Calculated properties

## BPSi2 (No. 122), (100) face
r²SCAN results
surface formation energy: 1.73 J/m^2

## SbSnTi6 (No. 200)
r²SCAN results
principal plasma energy ratio ħω_p,mid/ħω_p,max: 1
flat-surface absorptance averaged over the solar spectrum: 44 %
luminous transmittance in daylight (10 nm film): 25 %
localized surface plasmon resonance quality factor −ε_1/ε_2 at 633 nm: 0.06
reflectance (633 nm): 56 %
reflectivity difference ΔR between polarisations at λ = 633 nm: 0 points